Calculations on MoRuSi [I4mm, No. 107] with r2SCAN yield a basal-plane ρλ of 8.612 10⁻¹⁶ Ω m² and a (ρλ)_c of 18.26 10⁻¹⁶ Ω m².

Calculations on Cu3In [P6_3/mmc, No. 194] with r2SCAN yield a phonon-limited basal-plane resistivity at room temperature of 6.110 micro-ohm cm, a phonon resistivity ρph parallel to c at room temperature of 4.659 micro-ohm cm, an electron-phonon coupling parameter of 0.323 and an average distance an electron travels between collisions at room temperature of 15.34 nm.